Q: What does HSE06 give for orthorhombic In<sub>3</sub>LaO<sub>9</sub>Y<sub>2</sub> in Pnma, No. 62?
A: The formation energy is -2.60 eV per atom.

Task: estimate the r2SCAN result for eta-Hf<sub>4</sub>Ni<sub>2</sub>O.
Answer: formation energy -1.10 eV per atom

Task: estimate the HSE06+D3 result for tetragonal CsCuKLiTe<sub>2</sub> in P-4m2, No. 115.
Answer: formation energy -0.97 eV per atom

Q: What does r2SCAN give for orthorhombic AuSeTl in Cmcm, No. 63?
A: The formation energy is -0.30 eV per atom.

Q: What does r2SCAN give for orthorhombic LuO<sub>3</sub>Sb in Pnma, No. 62?
A: The formation energy is -2.52 eV per atom.

Task: estimate the r2SCAN result for Ba4Sr2Ti2V3O16 in I4/mmm.
Answer: formation energy -3.14 eV per atom

Q: What does r2SCAN give for Be2GaGeSiN5 in Cmc21?
A: The formation energy is -0.94 eV per atom.

Q: What does PBEsol give for Ba2La3AsSe2S2 in I4/mmm?
A: The formation energy is -1.98 eV per atom.

Task: estimate the r2SCAN result for Zr3ZnC in Cmcm.
Answer: formation energy -0.59 eV per atom

Q: What does r2SCAN give for trigonal Gd<sub>5</sub>Rh<sub>11</sub> in P3m1, No. 156?
A: The formation energy is -0.65 eV per atom.

Q: What does r²SCANh give for tetragonal Hf<sub>15</sub>Mg<sub>16</sub>N<sub>32</sub>Ru in P-4m2, No. 115?
A: The formation energy is -1.60 eV per atom.

Task: estimate the r2SCAN result for tetragonal GdHO in P4/nmm, No. 129.
Answer: formation energy -2.37 eV per atom

Task: estimate the r2SCAN result for Ga2Ti3O8 in R-3m.
Answer: formation energy -2.75 eV per atom

Task: estimate the r²SCAN+rVV10 result for monoclinic As<sub>4</sub>Be<sub>2</sub>GeSi in Pc, No. 7.
Answer: formation energy -0.26 eV per atom

Task: estimate the r²SCAN+rVV10 result for ZnInSbTe in R3m.
Answer: formation energy -0.32 eV per atom

Q: What does LDA give for Sc6Nb3C8 in P-31m?
A: The formation energy is -0.64 eV per atom.